Computed values

At the r2SCAN level, In3GaAl2Sb6 in Pmm2 shows an E_form of -0.2 eV atom⁻¹.